Simulation summary

BaCu2Al9 (I41/amd) by r2SCAN meta-GGA -> volume per atom 18 Å^3/atom
Na₂HoYS₄ (P2/m, #10) by r2SCAN meta-GGA -> formation energy from the elements -2.1 eV per atom
SrPbGeO₄ (P2₁2₁2₁, #19) by r2SCAN meta-GGA -> ΔE_hull 0.0 meV atom⁻¹, cohesive energy (E_coh) 5.01 eV per atom, density 6.54 g/cc, DFT+SOC formation energy -2.135 eV per atom
PbGa₂Cl₂F₆ (P3̄m1, #164) by r2SCAN shifted to the HSE06 gap + spin-orbit coupling -> ordinary refractive index at 589 nm 1.56, n (E ∥ c, λ = 589 nm) 1.63